crystal & symmetry & system & functional & remark & calculated electronic band gap [eV] & experimental value \\
\hline
AuBr (gold(I) bromide) & - & atomically thin sheet, +6% in-plane uniaxial strain perpendicular to the shortest lattice vector, other dimensions fixed & TPSS & - & 2.26 & - \\
GeSi$_{5}$C$_{6}$ & P3m1 & - & optB88-vdW & - & 1.86 & - \\
SnSi$_{3}$CGe$_{3}$ & Cm & +3% (001) biaxial strain & GGA-PBE & doubtful: so small a gap may close between the k-points & 0.03 & - \\
Pb$_{2}$SnTiO$_{6}$ & Amm2 & +1% (001) biaxial strain & GGA-PBE & - & 2.25 & - \\
SnSi$_{2}$O$_{6}$ & C222 & - & PBE0 & - & 5.90 & - \\
cubic barium zirconate & Pm-3m & applied [001]–[110] shear of +1.5% & HSEsol & - & 4.54 & unstrained BaZrO3 (cubic perovskite, Pm-3m): band gap 5.3 eV \\
NaTlZn$_{2}$F$_{6}$ & Pmm2 & 5 GPa & HSE06@PBE & - & 5.20 & - \\
Cu$_{4}$CdZnSn$_{2}$S$_{8}$ & P-42m & +1% biaxial strain in (001), no Poisson relaxation & GGA-PBEsol & - & 0.00 & - \\
1T-tin diselenide & - & +2.4% biaxial strain in (0001), no Poisson relaxation & PBE0 & - & 1.54 & unstrained SnSe2 (P-3m1): band gap 1.02 eV \\
TaWCN & P3m1 & - & GGA-PBEsol & - & 0.00 & - \\
WMoReS$_{6}$ & - & atomically thin sheet & DFT-LDA & - & 0.00 & - \\
Mo$_{4}$S$_{7}$Se & P3m1 & - & DFT-LDA & - & 0.54 & - \\
zinc-blende aluminum phosphide & F-43m & - & GW (G0W0@PBE) & - & 2.41 & band gap 2.5 eV (300 K) \\
Cu$_{2}$InGaO$_{4}$ & P-3m1 & at the lattice parameters of Cu$_{2}$InAlO$_{4}$ & GGA-PBEsol & - & 0.58 & - \\
AsSe (arsenic monoselenide) & Fm-3m & - & MS2 & - & 0.00 & AsSe (amorphous): optical gap 1.55 eV (298 K, photon energy where absorption coefficient is about 8 cm-1, optical transmission) \\
Cs2LiGaCl6 & P4/mmm & - & GGA-PBE & - & 0.59 & - \\